clean (111) facet of Cu, RuO4 adsorbed on a full inhibitor layer of methanethiol (bound by MeSH → CH3S* + ½ H2; 6.1 per nm²), less one molecule per cell,, surface cell area 1.48 nm²
functional: r²SCAN+rVV10
remark: the inhibitors move aside, over an unknown barrier
shortest distance from the molecule's O to the surface's Cu: 1.91 Å
h(Ru) of the precursor above the uppermost heavy atom of the unperturbed layer: -0.4 Å
net Bader charge on the adsorbed molecule: -1.47 e